First-principles data

Cu5O4F (space group Cmmm) by r²SCAN (remark: the magnetic order is undecided) → net spin moment 0.19 μ_B/atom